Simulation summary

| Formula | Space group | Functional | Result |
|---|---|---|---|
| hexagonal Ir3CaGe2 | No. 191 | r2SCAN meta-GGA | Vzz at the Ca nucleus 0.42 ×10²¹ V/m²; asymmetry parameter of the electric field gradient at Ca 0.00; absolute value of eQV_zz/h at the calcium nucleus 0.415 MHz; max. NQR freq. (Ca) 0.089 MHz; Vzz at the Ge nucleus -8.44 ×10²¹ V/m²; asymmetry parameter of the electric field gradient at Ge 0.00 |
| orthorhombic Co5La2Si4 | No. 69 | r2SCAN meta-GGA | Vzz at the La nucleus 20.5 ×10²¹ V/m²; asymmetry parameter of the electric field gradient at La 0.33; absolute value of eQV_zz/h at the lanthanum nucleus 102 MHz; max. NQR freq. (La) 21.6 MHz; Vzz at the Si nucleus 3.27 ×10²¹ V/m²; asymmetry parameter of the electric field gradient at Si 0.49 |
| tetragonal HoPO4 (holmium(III) phosphate) | No. 141 | r2SCAN meta-GGA | Vzz at the P nucleus -0.89 ×10²¹ V/m²; asymmetry parameter of the electric field gradient at P 0.00; Vzz at the O nucleus 9.01 ×10²¹ V/m²; asymmetry parameter of the electric field gradient at O 0.14; absolute value of eQV_zz/h at the oxygen nucleus 5.58 MHz; max. NQR freq. (O) 1.67 MHz |
| orthorhombic Ga3RuSc4 | No. 25 | r2SCAN meta-GGA | Vzz at the Ru nucleus -4.29 ×10²¹ V/m²; asymmetry parameter of the electric field gradient at Ru 0.08; absolute value of eQV_zz/h at the ruthenium nucleus 47.7 MHz; max. NQR freq. (Ru) 14.3 MHz |
| monoclinic InMgRbBr4 | No. 11 | r2SCAN+rVV10 | Vzz at the Rb nucleus -2.18 ×10²¹ V/m²; asymmetry parameter of the electric field gradient at Rb 0.25; absolute value of eQV_zz/h at the rubidium nucleus 7.05 MHz; max. NQR freq. (Rb) 3.56 MHz; Vzz at the Mg nucleus -0.22 ×10²¹ V/m²; asymmetry parameter of the electric field gradient at Mg 0.30 |
| Sn2O(C4O4)·H2O | C2/m | r2SCAN+rVV10 | Vzz at the H nucleus 2.90 ×10²¹ V/m²; asymmetry parameter of the electric field gradient at H 0.16; absolute value of eQV_zz/h at the hydrogen nucleus 0.200 MHz; max. NQR freq. (H) 0.158 MHz |
| tetragonal MnKCs2F6 | No. 139 | r2SCAN+U | Vzz at the Cs nucleus 2.80 ×10²¹ V/m²; asymmetry parameter of the electric field gradient at Cs 0.00; absolute value of eQV_zz/h at the cesium nucleus 0.232 MHz; max. NQR freq. (Cs) 0.050 MHz; Vzz at the K nucleus -1.28 ×10²¹ V/m²; asymmetry parameter of the electric field gradient at K 0.00 |
| TiV5Pd2 | P-4m2 | r2SCAN meta-GGA | Vzz at the Ti nucleus 3.06 ×10²¹ V/m²; asymmetry parameter of the electric field gradient at Ti 0.01; absolute value of eQV_zz/h at the titanium nucleus 18.2 MHz; max. NQR freq. (Ti) 3.91 MHz; Vzz at the Pd nucleus 0.95 ×10²¹ V/m²; asymmetry parameter of the electric field gradient at Pd 0.04 |